{"formula": "bare W(110) surface", "case": "reaction [C2H3O2]* + Hf(MeCp)2Me(OMe) → Me* + [C2H3O2]Hf(MeCp)2(OMe)* (Hf(MeCp)2Me(OMe) = methoxo(methyl)bis(methylcyclopentadienyl)hafnium) at a full inhibitor layer of acetic acid (bound by AcOH → C2H3O2* + ½ H2; 7.4 per nm²), 1.48 nm² cell, gas at 10 Pa", "xc": "transition-state theory on optB88-vdW//r²SCAN+rVV10", "remark": "not checked against measurements; from a constrained structure, not a true saddle; its electronic state is in doubt; the final products' energy is unknown; with estimated vibrations", "log10 of the net rate per site in s⁻¹, ignoring competing reactions (150 °C)": -76.6, "log10 of the net rate per site in s⁻¹, ignoring competing reactions (250 °C)": -62.9, "log10 of the net rate per site in s⁻¹, ignoring competing reactions (350 °C)": -53.7}
{"formula": "amorphous HfO2 with 6.7 OH per nm²", "case": "reaction C3H9Si* + H2 → C3H10Si + H* at a full inhibitor layer of (dimethylamino)trimethylsilane (bound by SiMe3(NMe2) + H* → SiC3H9* + C2H7N; 2.5 per nm²), 1.19 nm² cell, gas at 10 Pa", "xc": "transition-state theory on ωB97M-V//r²SCAN+rVV10", "remark": "r2SCAN+rVV10 missed its lab check on layers' densities and losses; one patch of a glass that a learned potential made; with estimated vibrations", "log10 of the net rate per site in s⁻¹, ignoring competing reactions (150 °C)": -26.7, "log10 of the net rate per site in s⁻¹, ignoring competing reactions (250 °C)": -21.2, "log10 of the net rate per site in s⁻¹, ignoring competing reactions (350 °C)": -17.5, "log10 of the net rate per site in s⁻¹, ignoring competing reactions (450 °C)": -14.8}